* MgV2O6 [C2/m], (110) surface, 13.0 Å film: PET-OMat-S (machine-learned potential) surface energy per unit area 0.5 J/m²